First-principles data

Compound, Space group, System, experimental value, Functional, Remark, Result
ordered Hf0.5Zr0.5O2, P2_1/m, "(010) facet, thickness t = 3.6 Å", -, LDA, -, ionisation energy 6.4 eV
wurtzite aluminum nitride, P6_3mc, "As_N center, 1 in every 18 substituted", -, revPBE, doubtful: it includes the strain energy of another functional's geometry, energy of substitution 4.9 eV
cubic aluminum phosphide, -, "(110) facet, thickness t = 17.4 Å", bulk AlP (F-43m): band gap = 2.45 eV (300 K), PBE0@PBE, -, calculated E_gap 2.5 eV
Co2NiSi6, Immm, -, -, GGA-PBE, -, density of electronic states g(E) within roughly 0.2 eV on either side of the Fermi level 0.208 states/eV per atom
TiMoN2, P-6m2, "Sn_Mo center, 25% Sn-doped", -, LAK, -, density of electronic states g(E) within roughly 0.4 eV on either side of the Fermi level 0.424 states/eV per atom
ordered Sc0.75Al0.25N, P4/mmm, "neutral Va_Sc center (site 2 of 2), 32-atom supercell, referenced to the pure elements", -, r²SCAN, doubtful: it includes the strain energy of another functional's geometry, formation energy E_f 9.6 eV
C, Fd-3m, "(111) surface, 12.3 Å film, hydrogen-capped", "bulk C (diamond, Fd-3m): smallest direct gap = 7.3 eV", non-SCC DFTB+LJ (tight binding), -, calculated minimum direct band gap 7.984 eV
RuCu2Al3, Pmma, "Ga substituting for Al (next to 6 Al, 4 Cu and 4 Ru), 1 in 12", -, GGA-PBEsol, -, lattice constant a 5.751 angstrom; lattice constant b 3.020 angstrom; lattice constant c 8.956 angstrom; mean dopant–neighbour distance over the 14 closest atoms 2.731 angstrom; atomic volume change ΔΩ/Ω0 0.130 %
ZnAl3C3, R3m, "neutral C vacancy (next to 3 Al and 3 Zn), 28-atom cell", -, GGA-PBEsol, -, density of electronic states g(E) within roughly 0.4 eV on either side of the Fermi level 0.236 states/eV per atom
KLaO2, R-3m, "Cr substituting for La, 1 in 7", -, GGA-PBEsol, -, lattice constant a 3.594 angstrom; lattice constant c 18.53 angstrom; mean dopant–neighbour distance over the 6 closest atoms 2.118 angstrom; atomic volume change ΔΩ/Ω0 -5.115 %
YCu, -, "(110)-oriented slab, thickness ≈ 7 Å, Zr substituted for the outermost Y", -, GGA-PBEsol, -, calculated E_gap 0.0 eV
cubic aluminum fluoride, -, "neutral Va_F center, 32 atoms/cell", -, revPBE, doubtful, total spin magnetic moment of the cell 1 Bohr magnetons
K2Au2GeSe4, Fddd, "(010) facet, thickness t = 10.5 Å", -, GGA-PBE, -, ionisation energy 5.1 eV
ScInAl2N4, Imma, "(110) facet, thickness t = 6.5 Å", -, GGA-PBEsol, -, ionisation energy 4.3 eV
monoclinic InGaO3, C2/m, "(100) surface, 6.3 Å film", -, GGA-PBE, -, conduction band minimum below the vacuum level 4.7 eV
quartz-type germanium dioxide, -, "(0001) facet, thickness t = 5.7 Å", "bulk GeO2 (hexagonal, quartz type, P3121): band gap = 6.6 eV", PBE+D3, -, calculated E_gap 1.9 eV
MoP, P-6m2, "(11-20) surface, 11.2 Å film", -, GGA-PBEsol, -, specific surface energy 2.7 J m-2
germanium disulfide, P4_2/nmc, "atomically thin sheet, 4 ML", -, HSE06@PBE, -, ionisation energy 6.3 eV
AlB2-type YB2, P6/mmm, "(11-20) surface, 8.2 Å film", -, optB88-vdW, -, work function 3.2 eV
Nb2CN, R-3m, -, -, GGA-PBE, -, average volume per atom 11 Å3/atom
RbAu4In2, I4/mcm, "neutral In_Au center, 28 atoms/cell", -, r²SCAN, -, "avg. 1NN radial relaxation around the defect (+ outward, − inward) 0.014 angstrom; max. displacement of host atoms 0.264 angstrom"
Ge2CO2, I-4m2, -, -, MACE-MPA-0+D3(BJ) (machine-learned potential), -, formation energy per atom -0.8 eV per atom
Li2Zn2PAs, R3m, "(11-20) surface, 6.2 Å film", -, LDA, doubtful: it includes the strain energy of another functional's geometry, specific surface energy 0.8 J m-2
HfVS4, C2/m, -, -, PBE+D3(BJ), -, calculated E_gap 0.0 eV
Cd3ZnTe4, Cm, "(010) surface, 11.3 Å film", -, revPBE+D3(BJ), doubtful: it includes the strain energy of another functional's geometry, specific surface energy 0.4 J m-2
FeCoNiAl, P4mm, -, -, PET-OMat-S (machine-learned potential), -, single-crystal elastic constant C44 112.0 GPa; Hill-averaged Poisson ratio 0.339
In4As3P, P-43m, -, -, LDA, -, average volume per atom 27 Å3/atom
AgScS2, R3m, "(11-20) surface, 5.6 Å film", -, GGA-PBE, -, specific surface energy 0.5 J m-2
CuZn, R-3m, "(11-20) facet, thickness t = 7.9 Å", -, GGA-PBEsol, -, average nearest-neighbor distance 2.488 angstrom; z_max − z_min of the slab's atomic positions 6.531 angstrom; minimum atomic pair distance r_min 2.425 angstrom
Hf2ZrSe3Te3, Cm, -, -, PBE+D3(BJ), -, average spacing between neighboring layers 6.389 angstrom
YSc2N3, P-3m1, -, -, PW91, doubtful: it includes the strain energy of another functional's geometry, formation energy per atom -1.9 eV per atom
NaCl-type hafnium carbide, -, "(001) facet, thickness t = 13.8 Å", "HfC (phase not stated): mean surface energy = 2.13 J/m² (1723 K, multiphase equilibrium)", WC, doubtful: it includes the strain energy of another functional's geometry, specific surface energy 2.0 J m-2